DFT results

The (001) surface of anti-Ruddlesden-Popper Sr4P2O (I4/mmm) (ending in Sr over P) was studied in r²SCAN+rVV10, where its computed surface band gap equals 1.21 eV. A (110) slab of orthorhombic Ce₂NCl₃ (Ibam, No. 72) (a half-occupied layer of Cl termination above Cl) was studied in r²SCAN+U, where its computed surface band gap equals 1.96 eV. Within r²SCAN+rVV10, a (100) slab of monoclinic PuRb₂O₂Cl₄ (C2/m, No. 12) (Rb termination above O) is found to have a computed surface band gap of 1.28 eV. Within r²SCAN, a (011) slab of monoclinic V₃RbO₈ (P2₁/m, No. 11) (O termination above O and O) is found to have a computed surface band gap of 2.31 eV. Within r²SCAN, a (010) slab of orthorhombic potassium triniobate (Cmcm, No. 63) (K termination above 2 O) is found to have a computed surface band gap of 3.11 eV. A (001) slab of tetragonal vanadium monotelluride (P4/nmm, No. 129) (Te termination above 2 V) was studied in r²SCAN+rVV10, where its computed surface band gap equals 0.21 eV. Within r²SCAN+U, a (001) slab of orthorhombic VSmO₃ (2 O termination above O) (remark: 4f levels left out) is found to have a computed surface band gap of 1.39 eV. A (101̄2) slab of trigonal BiGeTe₃ (P3̄1m, No. 162) (Te termination above Te, BiGe, Te and Te) was studied in r²SCAN+rVV10, where its computed surface band gap equals 0.49 eV. A (111) slab of vacancy-ordered double perovskite cesium tellurium chloride (CsCl₃ termination above Te) was studied in r²SCAN+rVV10, where its computed surface band gap equals 2.76 eV. Within r²SCAN+U+rVV10, a (010) slab of monoclinic C₂H₇FeO₈P (P2₁/c, No. 14) (H termination above O) is found to have a computed surface band gap of 3.34 eV. A (010) slab of monoclinic LaSO₄Cl (P2₁/c, No. 14) (La termination above O) was studied in r²SCAN, where its computed surface band gap equals 4.60 eV. A (010) slab of monoclinic SnCdCu₂Te₃S (Cm, No. 8) (a half-occupied layer of Te termination above Cu) was studied in r²SCAN+rVV10, where its computed surface band gap equals 0.18 eV. A (021) slab of monoclinic C₁₂H₁₀MgO₅S (C2/c, No. 15) (2 H termination above a half-occupied layer of H₂O₂ and C₂HO) was studied in r²SCAN+rVV10, where its computed surface band gap equals 3.05 eV. Within r²SCAN+rVV10, a (0001) slab of hexagonal Nb₂Rb₃Br₉ (P6₃/mmc, No. 194) (Rb termination above 3 Br) is found to have a computed surface band gap of 0.70 eV. A (101̄0) slab of tysonite lanthanum fluoride (P3̄c1, No. 165) (F termination above LaF, F and F) was studied in r²SCAN, where its computed surface band gap equals 6.71 eV. Within r²SCAN, the (210) surface of GeF3 (Fm-3m) (ending in F over F and Ge2F2) is found to have a computed surface band gap of 4.28 eV. Within r²SCAN, a (100) slab of orthorhombic lithium dihydrogen arsenate (Pna2₁, No. 33) (H (out of LiH₂) termination above O, O, As, 2 O, LiH₂, LiH (out of LiH₂) and O) is found to have a computed surface band gap of 4.57 eV. Within r²SCAN, the (201) surface of La2Bi4O9 (C2) (ending in O over Bi and O) is found to have a computed surface band gap of 1.98 eV. A (100) slab of alpha-Hg₃S₂Cl₂ (a half-occupied layer of Cl termination above a half-occupied layer of Hg, a half-occupied layer of Cl and Hg) was studied in r²SCAN+rVV10, where its computed surface band gap equals 1.82 eV. A (010) slab of triclinic Ag₂Te₄O₁₁ (P1̄, No. 2) (a half-occupied layer of O termination above a half-occupied layer of O and O) was studied in r²SCAN, where its computed surface band gap equals 1.52 eV. Within r²SCAN, the (001) surface of AgCuInF6 (C2/c) (ending in half a plane of Ag over F) is found to have a computed surface band gap of 0.94 eV. A (0001) slab of hexagonal Mo₂K₃Br₉ (P6₃/m, No. 176) (K termination above 3 Br) was studied in r²SCAN+U+rVV10, where its computed surface band gap equals 3.09 eV. Within r²SCAN, a (001) slab of monoclinic Ta₂Sm₂O₇Cl₂ (C2/m, No. 12) (a half-occupied layer of O termination above Cl) (remark: 4f levels left out) is found to have a computed surface band gap of 3.36 eV. Within r²SCAN+U, a (101̄) slab of triclinic MoBaF₆ (P1̄, No. 2) (F termination above F, F and BaMo) is found to have a computed surface band gap of 1.62 eV.